PET-OMat-S+D3(BJ) (machine-learned potential) gives BiSbTe3 (#8) a lowest ω_opt(Γ) (< 0 if imaginary) of 41.10 1/cm. MACE-MPA-0 (machine-learned potential) gives Ta4Ti4CN7 (#38) a lowest ω_opt(Γ) (< 0 if imaginary) of 36.49 1/cm. PBEsol predicts that HfSi3O8 (C222) has a lowest ω_opt(Γ) (< 0 if imaginary) of 138.2 1/cm, a mean electronic dielectric constant ε∞ of 3.621 and a polarization-averaged long-wavelength refractive index of 1.903. r2SCAN+D3(BJ) gives BNbO4 (#141) a lowest ω_opt(Γ) (< 0 if imaginary) of 145.3 1/cm, a mean electronic dielectric constant ε∞ of 5.451, a polarization-averaged long-wavelength refractive index of 2.335 and a linear birefringence (e-ray index minus o-ray index) of -0.016. PET-OMat-S (machine-learned potential) predicts that NbHfC2 (#123) ((001) biaxial strain, ε = +1.5%) has a lowest ω_opt(Γ) (< 0 if imaginary) of 179.2 1/cm. MACE-MPA-0 (machine-learned potential) predicts that AuSbP2O7 (#5) has a lowest ω_opt(Γ) (< 0 if imaginary) of -30.38 1/cm. PBE gives ordered MgS0.5Se0.5 (#123) (ε_[110] = -0.75%, uniaxial) a lowest ω_opt(Γ) (< 0 if imaginary) of 100.6 1/cm. r²SCAN gives AlTc2 (#139) (ε_[001] = -1.5%, uniaxial) a lowest ω_opt(Γ) (< 0 if imaginary) of 272.7 1/cm.